Calculations on Nb3Pd in Pm-3n with isotropic Eliashberg theory in PBEsol yield an isotropic Migdal–Eliashberg critical temperature of 20.9 K.